{"compound": "baddeleyite-type HfO₂", "system": "C_{O}, on the 4e site with 3 Hf + 1 O neighbours at a mean 2.19 Å", "method": "DD-RSH-CAM", "remark": "this charge state isn't settled", "shortest C–O bond length, q = +4 [Å]": 1.29, "C displacement from the ideal lattice site, charge state +4 [Å]": 1.15, "shortest C–O bond length, q = +3 [Å]": 1.38, "C displacement from the ideal lattice site, charge state +3 [Å]": 1.01, "shortest C–O bond length, q = +1 [Å]": 1.40, "C displacement from the ideal lattice site, charge state +1 [Å]": 0.91}
{"compound": "MgO", "system": "C_{Mg}", "method": "DD-RSH-CAM", "shortest C–O bond length, q = -2 [Å]": 1.32, "C displacement from the ideal lattice site, charge state -2 [Å]": 1.59, "shortest C–O bond length, q = -3 [Å]": 1.40, "C displacement from the ideal lattice site, charge state -3 [Å]": 1.99, "shortest C–O bond length, q = -4 [Å]": 1.55, "C displacement from the ideal lattice site, charge state -4 [Å]": 1.99}